{"compound": "MoFe2Pt3", "space_group": "P4/mmm", "system": "(110) surface, 7.6 Å film", "method": "DFT (PBEsol)", "electronic DOS in a window of about ±0.2 eV centered on the Fermi energy [states/eV per atom]": 1.010, "near-EF spin polarization [%]": -24.71, "highest spin moment of any atom [Bohr magnetons]": 3.095}
{"compound": "Rh3Sn4 (10-11) surface", "space_group": "R-3m", "system": "t_film = 10.5 Å", "method": "vdW-DF-cx", "electronic DOS in a window of about ±0.2 eV centered on the Fermi energy [states/eV per atom]": 0.572}
{"compound": "Ru3CuAl2 (10-10) surface", "space_group": "P-3m1", "system": "t_film = 14.5 Å", "method": "DFT (PBEsol)", "electronic DOS in a window of about ±0.2 eV centered on the Fermi energy [states/eV per atom]": 0.860}
{"compound": "LaZrPd2Sb2", "system": "(11-20) thin film, thickness t ≈ 9 Å (ordered-cell indices)", "method": "HSE06 hybrid DFT", "electronic DOS in a window of about ±0.2 eV centered on the Fermi energy [states/eV per atom]": 0.499}
{"compound": "Y4ZnGa3 (010) surface", "space_group": "Imm2", "system": "t_film = 6.4 Å", "method": "r2SCAN meta-GGA", "electronic DOS in a window of about ±0.2 eV centered on the Fermi energy [states/eV per atom]": 1.035}
{"compound": "Zr5In3", "system": "(110) thin film, thickness ≈ 8 Å, indexed as {101} in the underlying tetragonal cell, Al substituted for the outermost In", "method": "DFT (PBEsol)", "electronic DOS in a window of about ±0.2 eV centered on the Fermi energy [states/eV per atom]": 1.366}
{"compound": "LaRh4In6 (100) surface", "space_group": "I-42m", "system": "t_film = 10.3 Å", "method": "DFT (PBEsol)", "electronic DOS in a window of about ±0.2 eV centered on the Fermi energy [states/eV per atom]": 0.716}
{"compound": "Ta2Mo", "space_group": "P-3m1", "method": "HSE06 hybrid DFT", "electronic DOS in a window of about ±0.2 eV centered on the Fermi energy [states/eV per atom]": 0.836}
{"compound": "TiSe2", "space_group": "R-3m", "system": "2D sheet, N = 3 layers", "method": "rVV10", "electronic DOS in a window of about ±0.2 eV centered on the Fermi energy [states/eV per atom]": 0.305}
{"compound": "RhAu4", "space_group": "I4/m", "method": "HSEsol", "electronic DOS in a window of about ±0.2 eV centered on the Fermi energy [states/eV per atom]": 0.353}
{"compound": "YAl (001) surface", "space_group": "Cmcm", "system": "t_film = 8.8 Å", "method": "HSE06 hybrid DFT", "electronic DOS in a window of about ±0.2 eV centered on the Fermi energy [states/eV per atom]": 0.533}
{"compound": "Pd4AuIn (010) surface", "space_group": "C2/m", "system": "t_film = 5.9 Å", "method": "r2SCAN meta-GGA", "electronic DOS in a window of about ±0.2 eV centered on the Fermi energy [states/eV per atom]": 0.674}
{"compound": "W5Mo7", "space_group": "C2/m", "system": "(100) surface, 20.0 Å film", "method": "DFT (PBEsol)", "electronic DOS in a window of about ±0.2 eV centered on the Fermi energy [states/eV per atom]": 0.644}
{"compound": "CaNbO3", "space_group": "R3c", "method": "r2SCAN+D3(BJ)-ATM", "electronic DOS in a window of about ±0.2 eV centered on the Fermi energy [states/eV per atom]": 0.329}
{"compound": "Ta2Pt3S2Se8", "space_group": "C2/m", "system": "sheet, 2 layers", "method": "r2SCAN+D3(BJ)-ATM", "electronic DOS in a window of about ±0.2 eV centered on the Fermi energy [states/eV per atom]": 0.239}
{"compound": "SrAg2Al2", "space_group": "P4/nmm", "system": "(110) surface, 6.6 Å film", "method": "HSE12s", "remark": "doubtful", "electronic DOS in a window of about ±0.2 eV centered on the Fermi energy [states/eV per atom]": 0.434}
{"compound": "Mn3Ga2Al2", "system": "(100) thin film, ~8 Å thick, indexed on the ordered crystal's axes, outermost Al replaced by Tl", "method": "HSE06 hybrid DFT", "electronic DOS in a window of about ±0.2 eV centered on the Fermi energy [states/eV per atom]": 0.355, "near-EF spin polarization [%]": -43.69, "highest spin moment of any atom [Bohr magnetons]": 3.957}
{"compound": "Fe6Co (110) surface", "space_group": "I4/mmm", "system": "t_film = 5.9 Å", "method": "r2SCAN meta-GGA", "electronic DOS in a window of about ±0.2 eV centered on the Fermi energy [states/eV per atom]": 0.847, "near-EF spin polarization [%]": -67.45, "highest spin moment of any atom [Bohr magnetons]": 3.054}
{"compound": "CaCoSb2", "system": "(101) film, about 8 Å thick (on the ordered crystal's own axes), with P for the outermost Sb", "method": "TASK", "electronic DOS in a window of about ±0.2 eV centered on the Fermi energy [states/eV per atom]": 0.466}
{"compound": "TiAl2", "space_group": "Pmmn", "system": "(100) surface, 7.7 Å film", "method": "r2SCAN+rVV10", "electronic DOS in a window of about ±0.2 eV centered on the Fermi energy [states/eV per atom]": 0.801}
{"compound": "HfRu2Si2", "space_group": "I4/mmm", "system": "(100) surface, 4.0 Å film", "method": "r2SCAN meta-GGA", "electronic DOS in a window of about ±0.2 eV centered on the Fermi energy [states/eV per atom]": 0.898}
{"compound": "ScHfGe4", "space_group": "Amm2", "method": "r2SCAN-L", "electronic DOS in a window of about ±0.2 eV centered on the Fermi energy [states/eV per atom]": 0.293}
{"compound": "TaCoNiAl (110) surface", "space_group": "F-43m", "system": "t_film = 8.3 Å", "method": "HISS", "electronic DOS in a window of about ±0.2 eV centered on the Fermi energy [states/eV per atom]": 0.521}
{"compound": "TiV2WN2 (100) surface", "space_group": "Imm2", "system": "t_film = 7.9 Å", "method": "HSE06 hybrid DFT", "electronic DOS in a window of about ±0.2 eV centered on the Fermi energy [states/eV per atom]": 0.389}
{"compound": "IrCoCuAl", "system": "(110) thin film, approximately 8 Å thick, with Ni on the outermost Al sites", "method": "r2SCAN meta-GGA", "electronic DOS in a window of about ±0.2 eV centered on the Fermi energy [states/eV per atom]": 0.624, "near-EF spin polarization [%]": -46.90, "highest spin moment of any atom [Bohr magnetons]": 2.096}
{"compound": "ScRuIn", "system": "(10-10) thin film, ~11 Å thick, indexed on the ordered crystal's axes, outermost In replaced by Ge", "method": "r2SCAN meta-GGA", "electronic DOS in a window of about ±0.2 eV centered on the Fermi energy [states/eV per atom]": 0.659}
{"compound": "HfZr2Zn3", "space_group": "P4/mmm", "system": "(110) surface, 7.0 Å film", "method": "SOGGA", "electronic DOS in a window of about ±0.2 eV centered on the Fermi energy [states/eV per atom]": 1.140}
{"compound": "Ag8Sn (001) surface", "space_group": "I4/mmm", "system": "t_film = 8.1 Å", "method": "DFT (PBEsol)", "remark": "doubtful", "electronic DOS in a window of about ±0.2 eV centered on the Fermi energy [states/eV per atom]": 0.219}
{"compound": "Ca3Sn (0001) surface", "space_group": "P63/mmc", "system": "t_film = 11.1 Å", "method": "mBEEF", "electronic DOS in a window of about ±0.2 eV centered on the Fermi energy [states/eV per atom]": 0.646}
{"compound": "Hf2ZrS4Te2", "space_group": "C2/m", "method": "rVV10", "electronic DOS in a window of about ±0.2 eV centered on the Fermi energy [states/eV per atom]": 0.137, "shear modulus (VRH average) [GPa]": 18.55, "polycrystalline Young's modulus (Hill) [GPa]": 46.24, "Poisson's ratio (Voigt–Reuss–Hill average)": 0.246}
{"compound": "NbRuGe (11-20) surface", "space_group": "P-6m2", "system": "t_film = 4.2 Å", "method": "MGGAC", "remark": "doubtful", "electronic DOS in a window of about ±0.2 eV centered on the Fermi energy [states/eV per atom]": 0.778}
{"compound": "ZrAg5 (110) surface", "space_group": "P4/mmm", "system": "t_film = 4.1 Å", "method": "DFT (PBEsol)", "remark": "doubtful", "electronic DOS in a window of about ±0.2 eV centered on the Fermi energy [states/eV per atom]": 0.864}